BN (Amm2) by r2SCAN+D4 -> E_f -1.25 eV atom⁻¹ [measured: BN (hexagonal, P63/mmc): formation enthalpy = -60.7 kcal/mol (298 K, combustion calorimetry)]
ZnTiWO6 (R3) by r²SCAN -> E_f -2.45 eV atom⁻¹
LiMgPdSb (F-43m) by r²SCAN -> E_f -0.61 eV atom⁻¹
PbBi (Amm2) by r²SCAN -> E_f 0.07 eV atom⁻¹
CsCl-type LaCd (Pm-3m) by r²SCAN -> E_f -0.37 eV atom⁻¹
Ta3Ir3ZnSb2 (Imm2) by r²SCAN -> E_f -0.55 eV atom⁻¹
LiBe2(BO3)F2 (Ccc2) by r²SCAN -> E_f -3.01 eV atom⁻¹
Na2PtF6 (P321) by r²SCAN -> E_f -2.31 eV atom⁻¹